r2SCAN+rVV10 on rescaled rev-vdW-DF2 geometries run on outward S diffusion at Mo3Si(110) (Si-terminated), sulfur at 1.5 atoms per nm², moving from its lowest energy minimum at depths of 2.15 to 4.3 Å to its lowest at depths up to 2.15 Å (remark: not checked against measurements; metastable, as a structure with a displaced host atom lies over 1 eV lower) finished: overall activation barrier Ea (not ZPE-corrected) = 1.00 eV
rev-vdW-DF2//r2SCAN+rVV10 run on LaF3(0001), ligand transfer F* + Zn(CH3)2 → CH3* + ZnF(CH3), which hands CH3 to a top La atom (originally bonded to 9 F), 1.33 nm² surface cell (remark: r2SCAN+rVV10 missed its lab check on barriers; a lower path may exist; the ligand ends on another atom) finished: overall barrier including desorption (largest rise from any state to a later one) = 2.29 eV
rev-vdW-DF2 run on inward diffusion of P at the Si-terminated hexagonal MoSi2(10-11) surface, 1.4 P atoms/nm², from its most stable site on the surface to that up to 2.15 Å deep (remark: not checked against measurements; the saddle leads to a state with a displaced host atom) finished: overall activation barrier Ea (not ZPE-corrected) = 4.46 eV, ΔZPE‡ = 0 eV, preexponential factor A at 300 °C = 2.6e+12 s⁻¹
RPBE//r2SCAN+rVV10 run on OH-terminated α-cristobalite SiO2(101), 4.9 single SiOH/nm², reaction O-H* + Co(MeCp)2 → O-Co(MeCp)* + MeCpH (first ligand exchange), 1.63 nm² surface cell (remark: r2SCAN+rVV10 missed its lab check on barriers; a spin crossing wasn't calculated; its electronic state is in doubt) finished: overall energy barrier including desorption (largest rise from any state to a later one) = 1.48 eV
rev-vdW-DF2 run on inward diffusion of Si at the Rh(110) surface, 1.6 Si atoms/nm², from its most stable site on the surface to that 2.15 to 4.3 Å deep (remark: not checked against measurements; a whole plane shifted sideways, so it may depend on the slab's size; the saddle leads to a state with a displaced host atom) finished: overall activation barrier Ea (not ZPE-corrected) = 4.11 eV, ΔZPE‡ = 0.01 eV, preexponential factor A at 300 °C = 1.8e+12 s⁻¹
rev-vdW-DF2 run on inward fluorine diffusion at Al3Ti(110) (Al-terminated), F_ads → F_sub for the weakest-bound of 4 adatoms per cell (5.7 atoms nm⁻²), minimum-energy sites, subsurface site taken within the first 2.15 Å, coadsorbates staying on the surface (remark: not checked against measurements; a lower route may have been missed) finished: overall activation barrier Ea (not ZPE-corrected) = 2.87 eV, ΔZPE‡ = -0.01 eV, preexponential factor A at 300 °C = 5.9e+12 s⁻¹
RPBE//r2SCAN+rVV10 run on (01-12) GaF3 at the fivefold site, ligand transfer F* + SiCl(CH3)3 → Cl* + SiF(CH3)3, which hands Cl to a top Ga atom (originally bonded to 5 F), 2.01 nm² surface cell (remark: r2SCAN+rVV10 missed its lab check on barriers; a lower path may exist; a more strongly bound state lies off this path; the ligand ends on another atom) finished: overall barrier including desorption (largest rise from any state to a later one) = 0.66 eV
RPBE//r2SCAN+rVV10 run on hydroxylated α-Al2O3(0001), with 15.3 bridging OH per nm², reaction O-H* + Ta(NtBu)(NMe2)3 → O-Ta(NtBu)(NMe2)2* + HNMe2 (first ligand exchange), 1.37 nm² supercell (remark: r2SCAN+rVV10 missed its lab check on barriers; a lower path may exist; includes a rearrangement after desorption) finished: overall energy barrier including desorption (largest rise from any state to a subsequent one) = 1.98 eV
BEEF-vdW on rescaled rev-vdW-DF2 geometries run on fluorine in-diffusion at the stepped Ir(211) surface, F_ads → F_sub for the weakest-bound of 4 adatoms per cell (5.5 atoms nm⁻²), minimum-energy sites, subsurface site taken within the first 2.15 Å, coadsorbates staying on the surface (remark: not checked against measurements; the saddle leads to a state with a displaced host atom) finished: overall activation barrier Ea (not ZPE-corrected) = 4.72 eV
r2SCAN+rVV10 on rescaled rev-vdW-DF2 geometries run on phosphorus in-diffusion at the stepped Ru(10-15) surface, 1.0 P atoms/nm², from the most stable surface site to the most stable site 2.15–4.3 Å below the surface (remark: not checked against measurements; a lower route may have been missed) finished: overall activation barrier Ea (not ZPE-corrected) = 6.53 eV
r2SCAN+rVV10 on rescaled rev-vdW-DF2 geometries run on outward diffusion of carbon at the Al-terminated γ-TiAl(110) surface, indices of the four-atom cell, 1.5 C atoms/nm², from its most stable site 2.15 to 5 Å deep to that up to 2.15 Å deep (remark: not checked against measurements; the slab may have a lower magnetic state; a whole plane shifted sideways, so it may depend on the slab's size) finished: overall activation barrier Ea (not ZPE-corrected) = 2.49 eV
r2SCAN+rVV10 on rescaled rev-vdW-DF2 geometries run on outward diffusion of B at the Ni-terminated δ-Ni2Si(100) surface, axes b < a < c, 1.9 B atoms/nm², from its most stable site up to 2.15 Å deep to that on the surface (remark: not checked against measurements) finished: overall activation barrier Ea (not ZPE-corrected) = 1.36 eV
ωB97M-V//r2SCAN+rVV10 run on hydroxylated β-Ga2O3(010), with 5.8 terminal OH and 5.8 bridging OH per nm², reaction O-H* + Zr(NMe2)4 → O-Zr(NMe2)3* + HNMe2 (first ligand exchange), 1.37 nm² cell (remark: r2SCAN+rVV10 missed its lab check on barriers; a barrierless path may exist; a surface atom is also pulled from its site; other bonds change too; the path ends above the lowest product, and the step's own rise may be far lower) finished: overall energy barrier including desorption (largest rise from any state to a later one) = 1.00 eV
r2SCAN+rVV10 run on hydroxylated monoclinic HfO2(-111) with 2.3×10¹⁴ cm⁻² terminal and 2.3×10¹⁴ cm⁻² bridging OH groups, reaction O-H* + O-Zr(NMe2)3* → (O)2Zr(NMe2)2* + HNMe2 (later ligand exchange; following O-H* + Zr(NMe2)4 → O-Zr(NMe2)3* + HNMe2; the grafted Zr is bonded to two O of the surface), 1.31 nm² surface cell (remark: this method missed its lab check on barriers; other bonds change too; the path ends above the lowest product, and the step's own rise may be far lower) finished: overall energy barrier including desorption (largest rise from any state to a later one) = 2.00 eV
RPBE on rescaled rev-vdW-DF2 geometries run on C diffusion into the Al-terminated θ-CuAl2(001) surface, 1.4 × 10¹⁴ C atoms/cm², migration from the most favorable site no deeper than 2.15 Å to the most favorable one 2.15–5 Å deep (remark: not checked against measurements) finished: overall activation barrier Ea (not ZPE-corrected) = 0.45 eV
r2SCAN+rVV10 run on F-covered monoclinic ZrO2(-111), 18.0 F atoms/nm², ligand transfer F* + Ga(CH3)3 → CH3* + GaF(CH3)2, which hands CH3 to a top Zr atom (originally bonded to 5 F and 3 O), 1.33 nm² surface cell (remark: this method missed its lab check on barriers; a lower path may exist; a more strongly bound state lies off this path; the starting site has a lower form; the surface is metastable, as it has a lower form) finished: overall barrier including desorption (largest rise from any state to a later one) = 1.53 eV
r2SCAN+rVV10 on rescaled rev-vdW-DF2 geometries run on outward diffusion of S at the Si/Ti-terminated TiSi(210) surface, axes b < c < a, 1.0 S atoms/nm², from its most stable site up to 2.15 Å deep to that on the surface (remark: not checked against measurements; metastable, as a structure with a displaced host atom lies over 1 eV lower; the saddle leads to a state with a displaced host atom) finished: overall activation barrier Ea (not ZPE-corrected) = 0.24 eV
r2SCAN+rVV10 on rescaled rev-vdW-DF2 geometries run on in-diffusion of H at ferromagnetic Ni(111), weakest-bound of 7 H adatoms per supercell (14.7 atoms/nm²), from its preferred subsurface site in the top 2.15 Å to its preferred site 2.15 to 4.3 Å below the surface, others still adsorbed (remark: not checked against measurements) finished: overall activation barrier Ea (not ZPE-corrected) = 0.58 eV
RPBE//r2SCAN+rVV10 run on ZrF4(100) in the β phase, ligand transfer F* + In(CH3)3 → CH3* + InF(CH3)2, which hands CH3 to a top Zr atom (originally bonded to 6 F), 1.54 nm² surface cell (remark: r2SCAN+rVV10 missed its lab check on barriers; a lower path may exist; a more strongly bound state lies off this path) finished: overall barrier including desorption (largest rise from any state to a later one) = 1.17 eV
ωB97M-V//r2SCAN+rVV10 run on InF3(01-12), ligand transfer F* + SnCl4 → Cl* + SnFCl3, which hands Cl to a top In atom (originally bonded to 6 F), 1.17 nm² surface cell (remark: r2SCAN+rVV10 missed its lab check on barriers; a higher saddle may lie on the way; a lower path may exist; a more strongly bound state lies off this path; the barrier may be largely the molecule's release from another site; the saddle may be that of another motion) finished: overall barrier including desorption (largest rise from any state to a later one) = 1.46 eV
r2SCAN+rVV10 on rescaled rev-vdW-DF2 geometries run on O in-diffusion at Si/Ti-terminated Ti5Si3(0001), O_ads → O_sub for the weakest-bound of 5 adatoms per cell (10.4 atoms nm⁻²), minimum-energy sites, subsurface site taken within the first 2.15 Å, coadsorbates staying on the surface (remark: not checked against measurements; the slab may have a lower magnetic state; metastable, as a structure with one of the layer's atoms under the surface lies lower; the saddle leads to a state with another adatom moved) finished: overall activation barrier Ea (not ZPE-corrected) = 0.75 eV
BEEF-vdW on rescaled rev-vdW-DF2 geometries run on carbon outdiffusion at the titanium (0001) surface, carbon at 1.9 atoms per nm², moving from its lowest energy minimum at depths of 2.15 to 4.3 Å to its lowest at depths up to 2.15 Å (remark: the same calculation in rev-vdW-DF2 missed its lab check; magnetic, but relaxed without spin; a whole plane shifted sideways, so it may depend on the slab's size) finished: overall activation barrier Ea (not ZPE-corrected) = 1.69 eV